Compound & Theory & Result \\
\hline
oP10-CrB4(101) covered by face-centered cubic aluminum(100) & r²SCAN+rVV10 & work of separation 2.58 J/m2; d_min (film–substrate) 2.24 Å; contact potential difference Φ(Al) − Φ(CrB4) -1.05 eV \\
tin selenide (100) [Pnma] covered by trigonal lanthanum oxide (0001), lattice match 2 & r²SCAN+rVV10 & work of separation 0.571 J/m2; d_min (film–substrate) 2.13 Å; interface dipole barrier -0.889 eV \\
cubic cadmium telluride (110) covered by trigonal lanthanum oxysulfide (01-11) & r²SCAN+rVV10 & work of separation 0.339 J/m2; d_min (film–substrate) 2.27 Å; interface dipole barrier -1.08 eV \\
wurtzite-derived Zn2PN3(100) covered by rhombohedral gallium oxide (01-12) & r²SCAN+rVV10 & work of separation 2.64 J/m2; d_min (film–substrate) 1.94 Å; interface dipole barrier 0.858 eV \\